First-principles data

GaAl<sub>4</sub>As<sub>5</sub> in No. 44; PBE+D3 (remark: without LO-TO splitting); highest zone-center phonon frequency: 362 cm-1
Y<sub>2</sub>Sc<sub>2</sub>Si<sub>3</sub> in No. 187; PBEsol (remark: without LO-TO splitting); highest zone-center phonon frequency: 366 cm-1
NbSiC<sub>2</sub> in No. 186; SevenNet-l3i5 (machine-learned potential) (remark: without LO-TO splitting); highest zone-center phonon frequency: 718 cm-1
NiHgAl4 in R-3m; MACE-MPA-0 (machine-learned potential) (remark: without LO-TO splitting); highest zone-center phonon frequency: 300 cm-1
FePtSi<sub>2</sub> in No. 4; PET-OMat-S (machine-learned potential) (remark: without LO-TO splitting); highest zone-center phonon frequency: 377 cm-1
Hg<sub>5</sub>Se<sub>4</sub>Te in No. 119; PBEsol (remark: without LO-TO splitting); highest zone-center phonon frequency: 163 cm-1
RuNiSi2 in P21; PET-OMat-S (machine-learned potential) (remark: without LO-TO splitting); highest zone-center phonon frequency: 431 cm-1
InGa<sub>2</sub>Sb<sub>3</sub> in No. 44; PET-MAD-S 1.6+D3(BJ) (machine-learned potential) (remark: without LO-TO splitting); highest zone-center phonon frequency: 218 cm-1